Calculated properties

formula & symmetry & system & functional & result \\
\hline
Fe1 Si5 & No. 140 & - & r2SCAN meta-GGA & unit-cell parameter a 5.815 Å; lattice parameter c 9.170 Å; density 4.204 g cm⁻³; mean nearest-neighbour distance 2.360 Å; smallest first-neighbour distance of silicon 2.293 Å; distance from Si to its farthest first-shell neighbor 2.696 Å \\
Mg1 S1 Te4 Zn4 & No. 119 & +4.5% axial strain in the [110] direction & HSE06 hybrid DFT & unit-cell parameter a 4.349 Å; lattice parameter c 29.86 Å; density 4.878 g cm⁻³; mean nearest-neighbour distance 2.612 Å; smallest first-neighbour distance of zinc 2.467 Å; distance from Zn to its farthest first-shell neighbor 2.664 Å \\